{"compound": "MnPdCu₂", "space_group": "#59", "method": "r2SCAN", "resistivity times mean free path along worst axis [×10⁻¹⁶ Ω m²]": 10.8, "spin polarisation of current [%]": 40}